Calculated properties

r2SCAN+rVV10 gives GaSnIBr4 (C2/m) a layer ionisation energy of 6.55 eV, a layer electron affinity of 3.64 eV, a layer thickness between outermost nuclei of 4.05 Å, a layer spacing in the crystal of 6.98 Å and a shortest contact between layers of 3.47 Å.
r2SCAN+U gives dolomite-type CaCo(CO3)2(01-12) (outermost layer a half layer of O, subsurface C, O, a half layer of O and CaCo) a moment within spheres of topmost atoms (Co) of 2.59 μB.
r2SCAN meta-GGA gives full-Heusler Co2ZrSn(100) (outermost layer 2 Co, subsurface ZrSn) a work function of 4.05 eV.
r2SCAN+rVV10 gives Ag2SnSe2S(100) (Cmc21) (outermost layer Se, subsurface Ag, from the bulk band edges) an electron affinity of 5.27 eV.
r2SCAN+rVV10 with HSE06 band edges predicts that Te_Zn in CdZnTe2 (R3m) has a transition level above valence band (+1/0) of 0.36 eV, a transition level below conduction band (+1/0) of 1.33 eV, a transition level above valence band (0/-1) of 1.16 eV, a transition level below conduction band (0/-1) of 0.53 eV, a transition level above valence band (-1/-2) of 1.19 eV and a transition level below conduction band (-1/-2) of 0.50 eV.
PBE0 predicts that V_Si-As_Si in α-quartz SiO2 (remark: As_Si–v_Si(+1) may not be converged) has a transition level above valence band (+1/0) of 2.87 eV.
r2SCAN meta-GGA gives RuSbAs(010) (Pmn21) (outermost layer As, subsurface Ru, from the bulk band edges) an electron affinity of 5.13 eV.
r2SCAN with HSE06 band edges gives v_V in Sr2VN3 (C2/c) (at the allowed chemical potentials that minimize its formation energy) (remark: further charges may be stable) a formation energy with Fermi level at valence band top (charge +3) of 0.29 eV, a formation energy with Fermi level at valence band top (charge +2) of 1.49 eV, a formation energy with Fermi level at valence band top (charge +1) of 1.85 eV, a formation energy with Fermi level at valence band top (charge 0) of 3.56 eV, a formation energy with Fermi level at valence band top (charge -1) of 5.80 eV and a formation energy with Fermi level at valence band top (charge -2) of 8.01 eV.
r2SCAN+U gives the (10-11) surface of O3-NaCrO2 (R-3m) (ending in half a plane of Na over O, from the bulk band edges) an ionization energy of 3.72 eV.
r2SCAN meta-GGA predicts that 2H-CuAlO2(10-10) (P63/mmc) (outermost layer CuO2, subsurface 2 Al, from the bulk band edges) has an ionization energy of 5.26 eV.
HSE06 hybrid DFT gives Sc_Zr-F_O in monoclinic ZrO2 (P21/c) (remark: the host may rearrange around Sc_Zr(+1)) a binding energy (positive if they attract) (Fermi level at the host's own trapped hole's level) of 0.01 eV.
r2SCAN meta-GGA gives CaMgAg(100) (Pnma) (outermost layer Ca, subsurface Mg) a work function of 2.81 eV.
HSE06 hybrid DFT gives S_N-Mg_Al in w-AlN a binding energy (positive if they attract) (Fermi level at the valence band's top) of 0.35 eV, a binding energy (positive if they attract) (Fermi level at mid-gap) of 0.74 eV, a binding energy (positive if they attract) (Fermi level at the conduction band's bottom) of 0.44 eV and a binding energy (positive if they attract) (between neutral defects) of 5.36 eV.
r2SCAN+U gives Ba2VF6 (P21/c) an energy above hull of 37 meV/atom and a density of 4.74 g/cm³.
r2SCAN meta-GGA gives K2SrNb6Cl18(10-11) (R-3) (outermost layer a half layer of Sr, subsurface Cl) a surface energy of 0.28 J/m2.
HSE06 hybrid DFT predicts that the (010) surface of ScSe2 (P-1) (ending in Se over Se and Sc, from the bulk band edges) has an ionization energy of 6.31 eV.
HSE06 hybrid DFT gives W_Hf-Sc_Hf in HfZrO4 (Pc) (atomically ordered alloy) a net spin moment (charge +2) of 1 μB, a net spin moment (charge +1) of 0 μB, a net spin moment (charge 0) of 1 μB, a net spin moment (charge -1) of 2 μB and a net spin moment (charge -2) of 3 μB.
r2SCAN meta-GGA predicts that La5Rh4(010) (Pnma) (outermost layer Rh, subsurface La) has a tensile surface stress averaged over directions of -0.8 N/m.
r2SCAN with HSE06 band edges gives V_O in Cu2WO4 (P-1) (Wyck. 2i, x/a = 0.49, y/b = 0.45, z/c = 0.66) (remark: further charges may be stable) a transition level above valence band (+1/0) of 1.14 eV and a transition level below conduction band (+1/0) of 1.19 eV.
r2SCAN+rVV10 gives La2Fe2I(10-13) (P63/mmc) (outermost layer LaFe, subsurface LaFe and I) an outer atoms move out from slab middle (La) of -0.09 Å and an outer atoms move out from slab middle (Fe) of 0.07 Å.
r2SCAN meta-GGA gives a self-trapped hole in CuPN2 (I-42d) a trapping energy of 0.11 eV, a level above valence band of 0.34 eV and a distortion energy of 0.23 eV.
DD-RSH-CAM gives Al_Ti in HfTiO4 (P-1) an emission width at 300 K (electron capture at charge 0) of 0.77 eV.
r2SCAN with HSE06 band edges gives Ba_Sr in Ba3SrZn2W2O12 (R3m) (at the allowed chemical potentials that minimize its formation energy) (remark: further charges may be stable) a formation energy with Fermi level at valence band top (charge 0) of 0.04 eV.
HSE06 hybrid DFT predicts that V_Ga-N_O in InGaZnO4 (P2/m) (atomically ordered alloy) (remark: the host may rearrange around N_O–v_Ga(+2); the host may rearrange around v_Ga(0); v_Ga can rearrange into a lower defect) has a binding energy (positive if they attract) (Fermi level at mid-gap) of 4.74 eV.
r2SCAN meta-GGA predicts that PbZr3O7(100) (P21/m) (outermost layer O, subsurface ZrO) has a filled surface states above valence top of 0.22 eV and a tensile surface stress averaged over directions of 2.0 N/m.
DD-RSH-CAM gives V_N in orthorhombic MgSiN2 (Pna21) (site at 0.11 0.16 0.42, multiplicity 4, Wyckoff letter a) a transition level above valence band (+3/+2) of 1.34 eV, a transition level below conduction band (+3/+2) of 5.11 eV, a transition level above valence band (+2/+1) of 1.56 eV, a transition level below conduction band (+2/+1) of 4.89 eV, a transition level above valence band (+1/0) of 4.34 eV and a transition level below conduction band (+1/0) of 2.11 eV.
r2SCAN meta-GGA predicts that HfCoGa(10-10) (P-62m) (outermost layer a half layer of HfCoGa, subsurface Ga) has a tensile surface stress averaged over directions of 1.1 N/m.
r2SCAN meta-GGA predicts that SmRh2B2C (I4/mmm) has a volume of 12.5 Å³/atom.
HSE06 hybrid DFT gives Si_As in cubic BAs (F-43m) (remark: shallow levels aren't counted) an only stable charge of -1 e.
r2SCAN meta-GGA predicts that HfTa5C4(001) (C2/m) (outermost layer a half layer of Ta, subsurface Ta and C) has a tensile surface stress averaged over directions of 1.2 N/m.
r2SCAN meta-GGA predicts that weberite-type La3TaO7(011) (outermost layer O, subsurface 2 O, from the bulk band edges) has an ionization energy of 5.95 eV.
HSE06 hybrid DFT gives N on O's site next to Zr on Sc's site in cubic Sc2O3 (Ia-3) (remark: N_O–Zr_Sc(+5) has rearranged away from the named sites; N_O–Zr_Sc(+5) may not be converged) a net spin moment (charge +5) of 1 μB.